Formula; System; Theory; Remark; Solution energy per atom at the energetically most favourable site, relative to spin-triplet O2(g) [eV]
one additional O atom incorporated in an amorphous Ta50Si20N30 matrix; in one cell, at the most stable site, with nearby atoms Ta 2.06, Ta 2.16, Ta 2.16, Ta 2.17 Å away, without zero-point energy; RPBE on rescaled r²SCAN geometries; "not checked against measurements; a most stable site has a host atom moved to another place, and a lower one may have been missed; a learned potential made the glass"; -3.25